Simulation summary

compound & case & theory & remark & result \\
\hline
WS2, 6 layers, stacked AbA BcB CaC BcB CaC AbA & sites lettered from the bottom, anions in capitals & r2SCAN+rVV10 & - & in-plane lattice constant held at the single-layer value 3.173 Å; potential step ΔV (upper minus lower vacuum) -162.6 mV; out-of-plane 2D polarisation (positive upwards) -1.44 pC/m \\
a bilayer of HfSSe (Se-Hf-S from the bottom) on HfSe2 sliding from AbC AcB to AbC BaC stacking & sites lettered from the bottom, anions in capitals, strained to a common lattice & optB86b-vdW & not checked against measurements & in-plane lattice constant 3.698 Å; change in the electrostatic potential step (top vacuum minus bottom vacuum) -164.1 mV; switchable P_2D (half the absolute change in vertical dipole per area) 0.726 pC/m \\
antiparallel bilayer of CdI2-type ZnBr2 on ZrSe2 sliding from AbC AcB to AbC BaC stacking & sites lettered from the bottom, anions in capitals, strained to a common lattice & rev-vdW-DF2 & not checked against measurements & in-plane lattice constant 3.759 Å; change in the electrostatic potential step (top vacuum minus bottom vacuum) -82.0 mV; switchable P_2D (half the absolute change in vertical dipole per area) 0.363 pC/m \\
a parallel bilayer of H-WTe2 on GaS sliding from AbbA BcB to AbbA CaC stacking & sites lettered from the bottom, anions in capitals, strained to a common lattice & rev-vdW-DF2 & not checked against measurements & in-plane lattice constant 3.565 Å; change in the electrostatic potential step (top vacuum minus bottom vacuum) 67.1 mV; switchable P_2D (half the absolute change in vertical dipole per area) 0.297 pC/m \\
bilayer of GaSe-type Ga2SSe (S-Ga-Ga-Se from the bottom) on HfS2 sliding from AbC AccA to AbC BaaB stacking & sites lettered from the bottom, anions in capitals, strained to a common lattice & DFT (LDA) & not checked against measurements & in-plane lattice constant 3.593 Å; change in the electrostatic potential step (top vacuum minus bottom vacuum) -75.2 mV; switchable P_2D (half the absolute change in vertical dipole per area) 0.333 pC/m; per-cell sliding energy barrier out of AbC AccA stacking 21.82 meV per unit cell; sliding barrier per area out of AbC AccA stacking 1.952 meV/Å^2; per-cell sliding energy barrier out of AbC BaaB stacking 5.45 meV per unit cell \\
bilayer of H-MoSTe (Te-Mo-S from the bottom) on H-MoSTe (S-Mo-Te from the bottom) sliding from AbA BaB to AbA CbC stacking & sites lettered from the bottom, anions in capitals & r2SCAN+rVV10 & not checked against measurements & in-plane lattice constant held at the single-layer value 3.350 Å; magnitude of the electrostatic potential step across a lone H-MoSTe layer on this lattice 1.521 V; E_b per unit area between layers stacked AbA BaB 22.79 meV/Å^2; barrier to in-plane interlayer translation out of AbA BaB stacking 41.10 meV per unit cell; areal energy barrier for lateral sliding out of the AbA BaB stacking order 4.230 meV/Å^2; sliding energy barrier from AbA CbC stacking 0.41 meV per unit cell \\
bilayer of GaSe-type GaInS2 (S-Ga-In-S from the bottom) on ZrS2 sliding from AbC AbbA to AbC BccB stacking & sites lettered from the bottom, anions in capitals, strained to a common lattice & rev-vdW-DF2 & not checked against measurements & in-plane lattice constant 3.695 Å; change in the electrostatic potential step (top vacuum minus bottom vacuum) 2.8 mV; switchable P_2D (half the absolute change in vertical dipole per area) 0.013 pC/m; peak interlayer shear stress (out of AbC AbbA stacking) 433 MPa \\
a bilayer of WSSe (S-W-Se from the bottom) on WSSe (Se-W-S from the bottom) sliding from AbA BcB to AbA CaC stacking & under a vertical pressure of 2 GPa, sites lettered from the bottom, anions in capitals & rev-vdW-DF2 & not checked against measurements & in-plane lattice constant held at the single-layer value 3.234 Å; change in the electrostatic potential step (top vacuum minus bottom vacuum) 207.9 mV; switchable P_2D (half the absolute change in vertical dipole per area) 0.920 pC/m; 2D elastic stiffness c11 (single layer) 137.3 N/m; 2D elastic stiffness c12 (single layer) 26.4 N/m \\
MoSSe bilayer undergoing AbA BcB → AbA CaC interlayer sliding, layers S-Mo-Se (lower) and Se-Mo-S (upper) counted from the bottom & at +2% biaxial strain, sites lettered from the bottom, anions in capitals & DFT (LDA) & not checked against measurements & in-plane lattice parameter a constrained to the monolayer value with the stated strain applied 3.245 Å; change in the electrostatic potential step (top vacuum minus bottom vacuum) 123.5 mV; switchable P_2D (half the absolute change in vertical dipole per area) 0.547 pC/m; interlayer sliding barrier 19.78 meV per unit cell; activation energy per unit area for layer sliding 2.169 meV/Å^2; interlayer shear strength 593 MPa \\